DFT results

Q: What does DFT-r2SCAN give for tetragonal O2 Si1 (P4_12_12, no. 92) (α-cristobalite structure, in shear on (001) along [010], other stresses relaxed)?
A: The Si-O bond length (most elongated bond of this type) under a shear strain of 0% is 1.614 Å, the Si-O bond length (most elongated bond of this type) under a shear strain of 1.4% is 1.616 Å, the Si-O bond length (most elongated bond of this type) under a shear strain of 2.4% is 1.619 Å, the Si-O bond length (most elongated bond of this type) under a shear strain of 3% is 1.620 Å, the Si-O bond length (most elongated bond of this type) under a shear strain of 3.5% is 1.621 Å and the Si-O bond length (most elongated bond of this type) under a shear strain of 4.4% is 1.622 Å.